| Crystal | Space group | System | Functional | Remark | Result |
|---|---|---|---|---|---|
| FrAlGe | P4/nmm | Si substituting for Ge, 1 in 8 | PET-MAD-S 1.6 (machine-learned potential) | doubtful: it relaxed to a cell whose proportions differ from the given one's by over 8% | ΔE_sub 0.37 eV |
| scandium monosulfide(10-10) surface | P63/mmc | slab thickness = 12.3 Å | HISS | - | DOS within ~0.2 eV of EF 0.445 states/eV per atom |
| Pd6ZrSi4 | P-6m2 | point defect Cd_Pd (11-fold site), 1 out of 36 | r2SCAN+SOC | doubtful: it includes the strain energy of another functional's geometry | ΔE_sub 1.95 eV |
| MnBaP(1 0 0) surface | P4/nmm | slab thickness = 3.8 Å | r²SCAN | doubtful | electron spin polarization in an energy window around EF -32.00 % |
| NbW2Se6 | Cm | - | GFN1-xTB (tight binding) | - | cell volume per atom 18.1 Å^3/atom |
| Ni8LaP2 | C2/m | point defect V_Ni^× (next to 9 Ni and 2 P), 33 atoms/cell | r²SCAN | - | average outward displacement of the defect's nearest neighbors -0.039 Å; maximum host-atom displacement 0.145 Å |
| Sr2Sc2Bi2S | I4/mmm | - | PET-MAD-S 1.6 (machine-learned potential) | - | frequency of the lowest Γ-point optical mode (negative values denote imaginary frequencies) 56.80 cm^-1 |
| Pd2AgZn | P4/mmm | - | LDA | doubtful: it includes the strain energy of another functional's geometry | E_f -0.33 eV per atom |